1. Ta (Im-3m), stretched along [111] with all other stress components relaxed to a constant 8 GPa hydrostatic pressure, stress and strain in excess of their hydrostatic values: DFT-r2SCAN (remark: past the first instability in r2SCAN) minimum eigenvalue of the acoustic tensor at 22.5% tensile strain 16.2 GPa, minimum eigenvalue of the acoustic tensor at 25% tensile strain 10.2 GPa, minimum eigenvalue of the acoustic tensor at 27.5% tensile strain 2.4 GPa, minimum eigenvalue of the acoustic tensor at 32.5% tensile strain -12.9 GPa
2. TiN (Fm-3m), strained along the (100) plane normal, no lateral cell relaxation: DFT-r2SCAN minimum eigenvalue of the acoustic tensor at 6% tensile strain 143.2 GPa
3. Cu (Fm-3m), under (001)[100] shear, all other stress components relaxed: DFT-r2SCAN effective elastic constant of the slowest sound wave at shear strain γ = 10.5% 3.6 GPa
4. Ir (Fm-3m), stretched along [100] with all other stress components relaxed to a constant 4 GPa hydrostatic pressure, stress and strain in excess of their hydrostatic values: DFT-r2SCAN (remark: past the first instability in r2SCAN) minimum eigenvalue of the acoustic tensor at 12.5% tensile strain 97.8 GPa, minimum eigenvalue of the acoustic tensor at 15% tensile strain 66.8 GPa, minimum eigenvalue of the acoustic tensor at 17.5% tensile strain 31.6 GPa
5. Al2O3 (R-3c), corundum structure, under hydrostatic tension: DFT-r2SCAN stiffness of the softest long-wavelength acoustic mode at 6% mean linear strain 47.7 GPa, stiffness of the softest long-wavelength acoustic mode at 8% mean linear strain 20.2 GPa
6. Ru (P6_3/mmc), stretched along [0001] with all other stress components relaxed to a constant 8 GPa hydrostatic pressure, stress and strain in excess of their hydrostatic values: DFT-r2SCAN minimum eigenvalue of the acoustic tensor at 5% tensile strain 155.8 GPa, minimum eigenvalue of the acoustic tensor at 7.5% tensile strain 130.2 GPa
7. Al3Sc (Pm-3m), L1_2 structure, uniaxial tension along [110], all other stress components relaxed: DFT-r2SCAN minimum eigenvalue of the acoustic tensor at 15% tensile strain 9.7 GPa
8. MoSi2 (I4/mmm), C11b crystal held at P = −2 GPa (hydrostatic tension) and sheared along [1-11] on (110), stress and strain given as increments from the hydrostatic state, all other stress increments relaxed to zero: DFT-r2SCAN effective elastic constant of the slowest sound wave at shear strain γ = 21% 46.7 GPa
9. AlN (P6_3mc), WZ structure, constant hydrostatic P = 4 GPa, (0001)[1-100] shear loading, other σ_ij relaxed, stress and strain referenced to the unsheared crystal at P: DFT-r2SCAN effective elastic constant of the slowest sound wave at shear strain γ = 24.5% 22.8 GPa
10. Mo (Im-3m), under uniaxial tension along [111], all other stress components relaxed: DFT-r2SCAN (remark: past the first instability in r2SCAN) minimum eigenvalue of the acoustic tensor at 22.5% tensile strain 32.8 GPa
11. RuAl (Pm-3m), in shear on (112) along [11-1], other stresses relaxed: DFT-r2SCAN (remark: run without spin, though a magnetic state lies lower at the highest stress) effective elastic constant of the slowest sound wave at shear strain γ = 14% 69.4 GPa, effective elastic constant of the slowest sound wave at shear strain γ = 17.5% 58.7 GPa
12. Ge (Fd-3m), strained along the (100) plane normal, no lateral cell relaxation: DFT-r2SCAN minimum eigenvalue of the acoustic tensor at 27% tensile strain 12.0 GPa
13. SiC (P63mc), 4H polytype, in biaxial tension in (10-10), equal strains in the plane, free along its normal: DFT-r2SCAN (remark: past the first instability in r2SCAN) ρv² of the softest acoustic branch as q → 0 (ε_biaxial = 16%) -8.2 GPa
14. Si (Fd-3m), under uniaxial tension along [211], all other stress components relaxed: DFT-r2SCAN minimum eigenvalue of the acoustic tensor at 17.5% tensile strain 21.8 GPa
15. SiO2 (P3_121), α-quartz phase, (0001) biaxial tension with equal in-plane strains, zero out-of-plane normal stress: DFT-r2SCAN ρv² of the softest acoustic branch as q → 0 (ε_biaxial = 22%) 24.3 GPa, ρv² of the softest acoustic branch as q → 0 (ε_biaxial = 32%) 37.1 GPa
16. LiNbO3 (R3c), LiNbO3 prototype, [0001] compression, all other stresses zero: DFT-r2SCAN (remark: past the first instability in r2SCAN) minimum Christoffel stiffness over all directions and polarizations (18% strain in compression) -50.5 GPa, minimum Christoffel stiffness over all directions and polarizations (20% strain in compression) -96.9 GPa, minimum Christoffel stiffness over all directions and polarizations (22% strain in compression) -176.5 GPa, minimum Christoffel stiffness over all directions and polarizations (28.5% strain in compression) -329.2 GPa
17. Ni (Fm-3m), under (111)[11-2] shear, all other stress components relaxed: DFT-PBEsol effective elastic constant of the slowest sound wave at shear strain γ = 12.2% 13.1 GPa
18. BN (F-43m), under uniaxial tension along [111], all other stress components relaxed: DFT-r2SCAN minimum eigenvalue of the acoustic tensor at 8.8% tensile strain 107.4 GPa
19. Rh (Fm-3m), under (110)[001] shear, all other stress components relaxed: DFT-r2SCAN (remark: run without spin, though a magnetic state lies lower at the highest stress; past the first instability in r2SCAN) effective elastic constant of the slowest sound wave at shear strain γ = 14% 40.1 GPa, effective elastic constant of the slowest sound wave at shear strain γ = 24.5% -16.3 GPa
20. La2O3 (P-3m1), A-type structure, in shear on (11-20) along [0001], other stresses relaxed: DFT-r2SCAN (remark: the indices depend on the axes' setting, which may be turned 180° about c from the usual one) effective elastic constant of the slowest sound wave at shear strain γ = 28% 1.3 GPa
21. HfO2 (P2_1/c), monoclinic baddeleyite phase, a < b < c, β = 100°, strained along the (001) normal, all other strain components zero: DFT-r2SCAN minimum eigenvalue of the acoustic tensor at 6.8% tensile strain 10.5 GPa
22. WC (P-6m2), WC-type phase, under pure shear stress on (0001) along [1-100]: DFT-r2SCAN effective elastic constant of the slowest sound wave at shear strain γ = 14% 61.0 GPa
23. AuAl2 (Fm-3m), fluorite-type structure, in tension along [100], other stresses relaxed: DFT-r2SCAN (remark: past the first instability in r2SCAN) minimum eigenvalue of the acoustic tensor at 17.5% tensile strain -3.6 GPa, minimum eigenvalue of the acoustic tensor at 20% tensile strain -7.8 GPa, minimum eigenvalue of the acoustic tensor at 32.5% tensile strain -24.9 GPa
24. CeO2 (Fm-3m), fluorite, sheared on the (001) plane in the [110] direction, all other stresses relaxed to zero: DFT-r2SCAN (remark: past the first instability in r2SCAN) effective elastic constant of the slowest sound wave at shear strain γ = 24.5% 16.7 GPa, effective elastic constant of the slowest sound wave at shear strain γ = 28% 5.6 GPa
25. C (Fd-3m), under (110)[001] shear, all other stress components relaxed: DFT-r2SCAN effective elastic constant of the slowest sound wave at shear strain γ = 17.5% 239.0 GPa
26. Al (Fm-3m), stretched along [100] with all other stress components relaxed to a constant 8 GPa hydrostatic pressure, stress and strain in excess of their hydrostatic values: DFT-r2SCAN (remark: past the first instability in r2SCAN) minimum eigenvalue of the acoustic tensor at 17.5% tensile strain 13.8 GPa, minimum eigenvalue of the acoustic tensor at 20% tensile strain 7.9 GPa, minimum eigenvalue of the acoustic tensor at 30% tensile strain -8.5 GPa
27. WSi2 (I4/mmm), C11b structure, in tension along [100], other stresses relaxed: DFT-r2SCAN (remark: past the first instability in r2SCAN) minimum eigenvalue of the acoustic tensor at 15% tensile strain 25.7 GPa
28. ZrB2 (P6/mmm), AlB2-type phase, under pure shear stress on (0001) along [1-100]: DFT-r2SCAN (remark: past the first instability in r2SCAN) effective elastic constant of the slowest sound wave at shear strain γ = 24.5% 24.2 GPa